Computed values

According to PBEsol (partly with r2SCAN force constants) + T-matrix and Boltzmann transport, a B interstitial defect in 3C-silicon carbide (charge +3, no free-carrier scattering, 1e20 defects/cm³, 300 K, relaxation-time approximation) (remark: the same calculation in r2SCAN missed its lab check on dopants that give free carriers; the defect's scattering is probably a little low; may not be converged in the phonon mesh) has a frequency at which the cumulative κ_L reaches 50% of its total of 4.0 THz and a phonon MFP at 50% thermal conductivity accumulation of 940 nm.
According to HSE06 (partly with r2SCAN force constants) + T-matrix and Boltzmann transport, As on Sn's site in rutile SnO2 (P42/mnm) (charge +1, no free-carrier scattering, 1e20 defects/cm³, 300 K, relaxation-time approximation) (remark: the same calculation in r2SCAN missed its lab check on dopants that give free carriers; the defect's scattering is probably a little low) has a frequency at which the cumulative κ_L reaches 50% of its total of 2.7 THz and a phonon MFP at 50% thermal conductivity accumulation of 91 nm.
At the PBEsol (partly with r2SCAN force constants) + T-matrix and Boltzmann transport level, H on Sb's site in zinc-blende GaSb (F-43m) (charge -2, H relaxed off the site, like an interstitial beside a vacancy, no free-carrier scattering, 1e20 defects/cm³, 300 K, relaxation-time approximation) (remark: the same calculation in r2SCAN missed its lab check on dopants that give free carriers; the defect's scattering is probably a little low; from a small supercell, whose images affect the defect strongly; the host's gap nearly or wholly closes in this functional; rough, as an atom is too loosely held to be harmonic) shows a frequency at which the cumulative κ_L reaches 50% of its total of 1.0 THz and a phonon MFP at 50% thermal conductivity accumulation of 26 nm.
At the PBEsol (partly with r2SCAN force constants) + T-matrix and Boltzmann transport level, an Er dopant on an In site in InAs (indium arsenide) (neutral, 1e20 defects/cm³, 300 K, relaxation-time approximation) (remark: the same calculation in r2SCAN missed its lab check; the host's gap nearly or wholly closes in this functional) shows a frequency at which the cumulative κ_L reaches 50% of its total of 0.86 THz and a phonon MFP at 50% thermal conductivity accumulation of 190 nm.